Crystal  Symmetry  System  Method  Remark  Result
cubic boron nitride  -  C replacing B next to C replacing B, charge -1, spin 1/2, about C1 symmetry, nucleus: B with 4 N at 1.55 to 1.59 Å, 2.61 Å from the atom with the most spin  r2SCAN on HSE06 geometries  this charge is never the stable one; in a test radical the isotropic part was over 25% off the all-electron value  isotropic ¹¹B hyperfine coupling a 30.6 MHz; axial ¹¹B hyperfine coupling b (A∥ = a + 2b) 2.88 MHz
4H-carborundum  -  B replacing C next to Sc replacing Si, 4H polytype, charge -1, spin 1/2, on the hexagonal site of C and the quasi-cubic site of Si, about Cs symmetry, nucleus: B with 3 Si at 1.90 to 1.91 Å and 1 Sc at 2.15 Å, part of the defect and with the most spin  DD-PBE0 on HSE06 geometries  -  isotropic ¹¹B hyperfine coupling a 39.4 MHz; axial ¹¹B hyperfine coupling b (A∥ = a + 2b) 35.8 MHz; quadrupole coupling eQVzz/h of ¹¹B 2.01 MHz; net spin on the atom (in its Voronoi cell) 0.536 electrons
MgO  Fm-3m  B on Mg's site next to interstitial H, charge +1, spin 1/2, about Cs symmetry, nucleus: B with 3 O at 1.47 to 1.51 Å, 1 H at 1.56 Å and 3 Mg at 2.49 to 2.52 Å, part of the defect and with the most spin  HSE06 hybrid DFT  this charge is never the stable one; in a test radical the isotropic part was over 25% off the all-electron value  isotropic ¹¹B hyperfine coupling a 343 MHz; axial ¹¹B hyperfine coupling b (A∥ = a + 2b) 32.3 MHz